DFT results

According to r2SCAN+rVV10, originally adsorbate-free amorphous HfO2 following an uptake of 15.1 HF per nm² (1.20 nm² slab cell) (remark: a rebuilt layer, which a real surface needn't reach; from a provisional projection; one patch of a glass that a learned potential made) has a ⟨ICOHP⟩ of intact Hf–O back bonds before modification (lifted surface Hf bearing 6 added F) of -3.96 eV and an average ICOHP of the intact Hf–O back bonds after modification for a lifted surface Hf atom bonded to 6 added F of -4.27 eV.